1. W(110) with adsorbed N2O: rev-vdW-DF2 (remark: some starts fell apart, so it may be short-lived) shortest bond from adsorbate N to surface W 2.10 Å, N-N bond length within the adsorbate 1.14 Å, N-O bond length within the adsorbate 1.19 Å